Simulation summary

We ran DFT (r2SCAN) on an In atom (with a share of the trapped electrons; neighbours O at 2.13, 2.18 and 2.29 Å; nearest metal Zn at 2.63 Å; 2.85 Å from the defect) at interstitial H (charge -1; as a hydroxyl; nearest metals Ga at 2.3 Å, Zn at 2.4 Å, In at 2.7 Å, Zn at 2.8 Å and In at 2.9 Å) in amorphous indium gallium zinc oxide with an atomic ratio of In:Ga:Zn = 5:1:3 (remark: a learned potential made the glass; it may ionize in a larger cell; metals trap two of the electrons, and in HSE06 such forms are almost never as stable as charge +1; includes a lasting rearrangement of the glass) and found that its number of s electrons gained within the atom's sphere on introducing the defect is 0.21.

When a recoiling Sb atom in Sb₂Te₃ (tetradymite structure, primary knock-on atom coordinated by 6 Te, 140-atom simulation cell at 0 K with the r2SCAN+rVV10 lattice, Miller-Bravais recoil direction [-1 0.13 0.87 0.07], 18° from the nearest bond direction, straight-line path passing 0.9 Å from the Te atom 2.8 Å ahead) is calculated with r²SCAN molecular dynamics, the largest single-atom E_kin excluding the struck atom, following a recoil of 6.91 eV is 4.2 eV, the largest single-atom E_kin excluding the struck atom, following a recoil of 9.95 eV is 6.3 eV, the largest single-atom E_kin excluding the struck atom, following a recoil of 11.9 eV is 7.6 eV, the largest single-atom E_kin excluding the struck atom, following a recoil of 14.3 eV is 9.2 eV, the largest single-atom E_kin excluding the struck atom, following a recoil of 17.2 eV is 11.1 eV and the largest single-atom E_kin excluding the struck atom, following a recoil of 20.6 eV is 13.2 eV.

When a C atom (bonded to 2 F and 2 C; C-F 1.33 Å, C-C 1.57 to 1.58 Å; one of 3 alike) of intact adsorbed octafluorocyclobutane on bare β-Si3N4(0001) (coverage 0.67 per nm²) is calculated with r²SCAN on r²SCAN+rVV10 geometries (remark: the surface is metastable, as it has a lower form; at best metastable, as a reacted form is lower; less sure, as electrons probably drifted into a level that the hole pulls down), the final-state partial charge on C from Bader analysis, including the charge of the core hole is 0.43 e and the increase in the adsorbate's Bader electron population with the core hole (an overestimate of the charge transfer) is 0.12.

We ran hybrid DFT (HSE06) on the Li_Ga-Si_Ga complex in GaN (charge +1, spin 1, about C1 symmetry, nucleus: Si with 4 N at 1.73 to 1.80 Å, part of the defect, 3.87 Å from the atom with the most spin) (remark: the isotropic part lacks core polarization) and found that its ²⁹Si principal hyperfine coupling constant (smallest in magnitude) is 0.67 MHz, its ²⁹Si A-tensor principal component of second-largest magnitude is 1.15 MHz and its ²⁹Si principal hyperfine coupling constant of largest magnitude is 1.27 MHz.

When an O atom (bonded to 1 In, 1 Ga and 1 Zn; 3.23 Å from the defect) at interstitial H (charge -1; as H on metal; nearest metals Ga at 1.7 Å, In at 2.2 Å, Ga at 2.8 Å, Zn at 2.9 Å and In at 3.0 Å) in amorphous indium gallium zinc oxide with an atomic ratio of In:Ga:Zn = 2:3:1 is calculated with LAK on r²SCAN geometries (remark: such values missed their lab check; a learned potential made the glass; usually not the lowest form at this charge; includes a lasting rearrangement of the glass; the sign means little, as η is near 1), the ¹⁷O quadrupole coupling constant (C_Q) is -4.85 MHz.

We ran optB88-vdW//rev-vdW-DF2 on the reaction Al(CH3)3* → Al(CH3)2* + CH3* on Al/Sc-terminated Al3Sc(111) precovered with 2.5 (MeCp) per nm² (2.03 nm² cell) (remark: the same calculation in rev-vdW-DF2 missed its lab check on clean surfaces' barriers; the surface itself rearranges; the layer rearranges into a higher form than its reference, and a lower one may exist; may include a further rebuilding of the surface; any barrier to entering the layer is left out) and found that its saddle-point energy with respect to the gaseous reactant is -0.24 eV.

When an ordered monolayer of the phosphonic acid C7H9O3P (R-PO(OH)2 → RPO3H* + ½ H2, R = benzyl) on pristine (111) facet of Al (surface density 3.63 molecules per nm², 1 in each cell) is calculated with optB88-vdW on rev-vdW-DF2 geometries (remark: not checked against measurements; noisy by about 0.05 eV), the WF of the uncoated surface is 4.23 eV.

When orthorhombic LuPdGe in Imm2, orthorhombic (r²SCAN meta-GGA geometry, axes labelled b, c, a from longest to shortest) is calculated with hybrid DFT (HSE06), the average Fermi velocity is 6.07 ×10⁵ m/s.